Simulation summary

We ran r2SCAN on the point defect Vac$_{Al}^{0}$ (site 4 of 4) in monoclinic ordered AlP$_{0.75}$Sb$_{0.25}$ (#8) (32 atoms/cell) and found that its average outward displacement of the defect's nearest neighbors is 0.009 Å and its largest displacement of a host atom is 0.170 Å.